[r2SCAN+U] lepidocrocite (FeO(OH)) in Cmc21: largest atom-resolved magnetic moment = 3.97 μB, μ_0M_s = 0.00 T, E(lowest non-FM order) − E(FM) = -102 meV per magnetic atom [observed: FeO(OH) (α (goethite), Pnma): ordered moment = 4 μB (for Fe); FeO(OH) (goethite, Pnma): saturation magnetisation = 0.0025 T (weak moment from uncompensated spins at vacancies)]